Computed values

Hf4CN3 [#221] | PW91 (remark: doubtful: it includes the strain energy of another functional's geometry) | mixing energy relative to HfC and HfN in the Fm-3m structure -49.37 meV atom⁻¹
Hf2CN [#123] | DFT-PBEsol (remark: doubtful: it includes the strain energy of another functional's geometry) | mixing energy relative to HfC and HfN in the Fm-3m structure -54.66 meV atom⁻¹